## Ge–H bond-breaking reaction between HF and the GeH(GeH₃)₂–H cluster model of Ge in water, no further explicit waters, etchant at 1 mol/L, direct path with no adduct
ωB97M-V/C-PCM//B3LYP-D4 results
remark: this method missed its lab check; the change with temperature is unreliable; ωB97M-V's barriers for Ge and SiGe are far above those from measured etch rates
log10 of the per-bond transition state theory rate in s⁻¹ at 80 °C in 1 M etchant: -15.1

## the aqueous cleavage of the Si-N bond of SiF3-NHSiH3 (a cluster model of silicon nitride) by H2F3⁻, 3 further explicit waters, etchant at 1 mol/L, associative path
ωB97M-V/C-PCM//B3LYP-D4 results
remark: this method missed its lab check; the change with temperature is unreliable; ωB97M-V's Si-N barriers are far below those from measured etch rates
log10 of the per-bond transition state theory rate in s⁻¹ at 80 °C in 1 M etchant: 5.9

## Ge–H bond scission by HF(aq) in the GeH(SiH₃)₂–H cluster model of SiGe, 3 additional explicit water molecules, 1 M etchant, direct pathway without adduct formation
ωB97M-V/C-PCM//B3LYP-D4 results
remark: this method missed its lab check; the change with temperature is unreliable; ωB97M-V's barriers for Ge and SiGe are far above those from measured etch rates
log10 of the per-bond transition state theory rate in s⁻¹ at 80 °C in 1 M etchant: -11.5

## B(OH)₂-OSi(OH)₃ + F⁻ reaction in water (B-O cleavage, borosilicate glass cluster model), microsolvated by 3 extra waters, 1 mol/L etchant, associative route
r2SCAN-D4/SMD//B3LYP-D4 results
remark: this method missed its lab check; the change with temperature is unreliable
log10 of the per-bond transition state theory rate in s⁻¹ at 80 °C in 1 M etchant: 3.1

## B-O bond-breaking reaction of water with the borosilicate glass model B(OH)₂-OSi(OH)₃ in aqueous solution (aided by H₃PO₄), microsolvated by 3 extra waters, 1 mol/L etchant, associative route
ωB97M-V/C-PCM//B3LYP-D4 results
remark: this method missed its lab check; the change with temperature is unreliable
log10 of the per-bond transition state theory rate in s⁻¹ at 80 °C in 1 M etchant: 3.0
log10 of the per-bond transition state theory rate in s⁻¹ at 160 °C in 1 M etchant: 2.7

## the aqueous cleavage of the Si-H bond of Si(OH)-H on an edge of a ten-atom cage cut from silicon and capped with H, as on a (100) face (a cluster model of silicon) by OH⁻, 3 further explicit waters, etchant at 1 mol/L, associative path
LC-ωPBE-D3(BJ)/SMD//B3LYP-D4 results
remark: this method missed its lab check; the change with temperature is unreliable
log10 of the per-bond transition state theory rate in s⁻¹ at 80 °C in 1 M etchant: 2.8

## aqueous cleavage of the Si-O bond of Si(OH)3-OH by OH⁻, microsolvated by 3 extra waters, 1 mol/L etchant, associative route
PBE0-D3(BJ)/SMD//B3LYP-D4 results
remark: this method missed its lab check; the change with temperature is unreliable
log10 of the per-bond transition state theory rate in s⁻¹ at 80 °C in 1 M etchant: 4.5

## the aqueous oxidation of the Si-H bond of Si(OSiH3)3-H (a cluster model of silicon's native oxide) by H2O2 with F⁻, 3 further explicit waters, etchant at 1 mol/L, its parts already together, multistep oxidation
LC-ωPBE-D3(BJ)/SMD//B3LYP-D4 results
remark: this method missed its lab check; the change with temperature is unreliable
log₁₀(k_TST/s⁻¹) per bond (80 °C, [preassociated etchant] = 1 M): -8.3

## aqueous Si-N bond scission in Si(NHSiH₃)₃-NH₂ (a cluster representing silicon nitride) by H₃PO₄ in the presence of H₃O⁺, reactants plus 3 explicit H2O, preformed etchant complex conc. 1 M, associative mechanism
PBE0-D3(BJ)/SMD//B3LYP-D4 results
remark: this method missed its lab check; the change with temperature is unreliable; ωB97M-V's Si-N barriers are far below those from measured etch rates
log₁₀(k_TST/s⁻¹) per bond (80 °C, [preassociated etchant] = 1 M): 10.4
log₁₀(k_TST/s⁻¹) per bond (160 °C, [preassociated etchant] = 1 M): 11.0

## the aqueous cleavage of the Ga-N bond of Ga(OH)2(H2O)-NH2 (a cluster model of GaN) by acid hydrolysis with H3O⁺, 3 further explicit waters, etchant at 1 mol/L, hydrolysis
LC-ωPBE-D3(BJ)/SMD//B3LYP-D4 results
remark: this method missed its lab check; the change with temperature is unreliable; the metal has fewer neighbors than in many solids, so may react far more easily than its film; the metal may hold too few waters; ωB97M-V's barriers on metals are below measured ones
log10 of the per-bond transition state theory rate in s⁻¹ at 80 °C in 1 M etchant: 4.1
log10 of the per-bond transition state theory rate in s⁻¹ at 160 °C in 1 M etchant: 3.8

## aqueous cleavage of the Sn-O bond of Sn(CH3)(OH)2-OSn(OH)2CH3 (a cluster model of a tin-oxo resist) by HF2⁻ with NH4⁺, pathway with the new ligand coordinating to the metal first, 3 additional explicit waters, preformed etchant complex at 1 mol/L
r2SCAN-D4/SMD//B3LYP-D4 results
remark: this method missed its lab check; the change with temperature is unreliable; the metal has fewer neighbors than in many solids, so may react far more easily than its film; the metal may hold too few waters; ωB97M-V's barriers on metals are below measured ones; forms with a further bridge, which can be much lower, were left out
log₁₀(k_TST/s⁻¹) per bond (80 °C, [preassociated etchant] = 1 M): 6.7

## aqueous oxidation of the Si-Si bond of SiH(GeH3)(SiH3)-SiH3 (a cluster model of SiGe) by peracetic acid, concerted oxidation with 3 additional explicit waters, etchant concentration 1 mol L⁻¹
PBE0-D3(BJ)/SMD//B3LYP-D4 results
remark: this method missed its lab check; the change with temperature is unreliable
log10 of the per-bond transition state theory rate in s⁻¹ at 80 °C in 1 M etchant: -3.7